Calculated properties

When the (111) cubic RhNi3 surface (Pm-3m, cubic) (thickness t = 4.1 Å) is calculated with DFT-HSE06 (remark: doubtful), the work function Φ is 4.35 eV. When Al substituting for Ni (site 1 of 2) in α-NiMoO4 (C2/m) (1 in 4) is calculated with PBEsol+DMFT, the maximum PM-phase persistent d-shell moment is 1.837 μ_B and the largest equal-time local magnetic moment of any d shell is 1.894 μ_B. We ran r2SCAN+rVV10 on tetragonal Ni6InGa (P4/mmm, tetragonal) and found that its density of states within about 0.4 eV of the Fermi energy is 0.694 states/eV per atom, its DOS spin polarization near EF is -50.02 % and its maximum local spin moment is 0.457 μ_B. When Cd_Al (next to 7 Al and 5 W) in monoclinic W2MoAl8 (C2/m, monoclinic) (1/24 substitution) is calculated with r2SCAN+SOC, the density of states within about 0.4 eV of the Fermi energy is 0.230 states/eV per atom. We ran DFT-HSE06 on the (100) tetragonal PbCdZn2Se4 surface (I-4, tetragonal) (thickness t = 9.2 Å) and found that its ionization energy is 6.09 eV. When Cr4Ru (I4/m) is calculated with DFT-r2SCAN (remark: doubtful: the reference from which the result counts may be unsound), the formation energy is 0.27 eV per atom. We ran DFT-r2SCAN on S_i[0] in orthorhombic Cd4SSe3 (Amm2, orthorhombic) (32-atom supercell) and found that its maximum host-atom displacement Δr_max is 1.117 Å. When Si_Sn in L12 Pd3Sn (Pm-3m, cubic) (1/8 substitution) is calculated with PET-OMat-S+D3(BJ) (machine-learned potential), the substitution energy E_sub is 0.64 eV. When Y_La[0] in rhombohedral La3Y3ScSe8 (R-3m, rhombohedral) (30-atom supercell) is calculated with HSEsol, the density of states within about 0.4 eV of the Fermi energy is 0.410 states/eV per atom. When As substituting for Se (4-fold site) in Cr4TiSe8 (P-3m1) (1 in 16) is calculated with DFT-r2SCAN, the substitution energy E_sub is 1.35 eV. We ran DFT-PBEsol on Cl_Se in tetragonal HfGeSe (P4/nmm, tetragonal) (1/16 substitution) (remark: doubtful) and found that its substitution energy E_sub is 0.56 eV. When tetragonal Ta3W2Mo (P4/mmm, tetragonal) is calculated with LAK, the density of states within about 0.4 eV of the Fermi energy is 0.759 states/eV per atom. We ran WC on the (100) tetragonal Sr2Ca2Bi2S surface (I4/mmm, tetragonal) (thickness t = 5.2 Å) and found that its EA is 1.67 eV. We ran r2SCAN+rVV10 on the (101) surface of TiNi2Si3 (I4/mmm) (11.0 Å film) and found that its work function Φ is 4.60 eV. When Ru2Co2NiAl5 (R-3m) is calculated with DFT (LDA), the density of states within about 0.2 eV of the Fermi energy is 0.208 states/eV per atom. When Ti-site vanadium in half-Heusler TiPtGe (1/8 substitution) is calculated with DFT-HSE06, the calculated occupied-unoccupied gap is 0.557 eV, the net spin magnetic moment per cell is 1 μ_B and the maximum local spin moment is 1.689 μ_B. We ran DFT-HSE06 on Nb5PdSe8 (Pm) (far pair) and found that its density of states within about 0.4 eV of the Fermi energy is 0.275 states/eV per atom. When In4Ga2Se5S (P3m1) is calculated with DD-r2SCANH, the calculated widest DOS gap near the Fermi level EF is 1.518 eV and the calculated occupied-unoccupied gap is 1.518 eV. We ran DFT (LDA) on a sheet of dehydroxylated pyrophyllite (Al2Si4O11) (P-1) (1 layer) and found that its EA is 2.80 eV. When Zn_Al (next to 10 Al and 2 Ni) in orthorhombic NiAl3 (Pmmm, orthorhombic) (1/24 substitution) is calculated with DFT-PBEsol, the density of states within about 0.4 eV of the Fermi energy is 0.374 states/eV per atom. When a neutral Ti-on-Nb antisite in Y2TiNbSi2 (P-4m2) (24-atom cell) is calculated with DFT-r2SCAN, the mean outward relaxation of the nearest neighbours around the defect is -0.005 Å and the maximum host-atom displacement Δr_max is 0.007 Å. We ran DFT-r2SCAN on V_In[0] in hexagonal Pt3In (P63/mmc, hexagonal) (24-atom cell, In-rich growth conditions) and found that its E_f is 3.28 eV. When a neutral Sr vacancy (18-fold site) in Sr5Ga9 (C2/m) (42-atom cell, Sr-rich) is calculated with DFT-HSE06 (remark: doubtful: it includes the strain energy of another functional's geometry), the E_f is 1.31 eV. When Ir_Pd in tetragonal PdF4 (I41md, tetragonal) (1/8 substitution) is calculated with DFT-PBEsol, the net spin magnetic moment per cell is 1 μ_B and the maximum local spin moment is 0.558 μ_B.